{"formula": "bixbyite In2O3", "case": "complex of N at the O position and Si at the In position, charge +1, spin 1/2, on the In site with 6 O at a mean 2.19 Å, about C1 symmetry, nucleus: In with 5 O at 2.13 to 2.40 Å and 1 N at 2.14 Å, 2.14 Å from the atom with the most spin", "xc": "HSE06", "remark": "this charge is never the stable one", "¹¹⁵In nuclear quadrupole coupling constant [MHz]": -168, "EFG asymmetry parameter η": 0.51, "Voronoi spin population of the atom [electrons]": -0.004, "s contribution to the site's PAW-sphere spin magnetisation [electrons]": -0.008, "atomic p spin population ρ_p (PAW sphere) [electrons]": -0.006, "N_d↑ − N_d↓ in the atom's PAW sphere [electrons]": 0.003}